L12 Pt3Ga (space group Pm-3m) by DFT-r2SCAN -> calculated density 18.23 g/cm^3, formation energy with respect to competing phases 21 meV per atom, crystal binding energy relative to isolated atoms 5.43 eV per atom, Fermi-level density of states 0.68 per eV per atom
cubic Li3Sb by r²SCAN+rVV10 -> calculated density 3.41 g/cm^3, formation energy with respect to competing phases -76 meV per atom, crystal binding energy relative to isolated atoms 2.64 eV per atom; vs experiment: density = 3.29 g/cm³ (β)